DFT results

| formula | space group | system | method | remark | principal ¹¹⁵In hyperfine coupling constant of smallest magnitude [MHz] | ¹¹⁵In A-tensor principal component (middle in magnitude) [MHz] | ¹¹⁵In HFC tensor principal value of greatest magnitude [MHz] |
|---|---|---|---|---|---|---|---|
| bixbyite indium(III) oxide | Ia-3, no. 206 | interstitial nitrogen atom, charge +1, spin 1, about C1 symmetry, nucleus: In with 6 O at 2.07 to 2.25 Å, 2.94 Å from the atom with the most spin | HSE | the isotropic part lacks core polarization | 18.5 | 19.1 | 35.7 |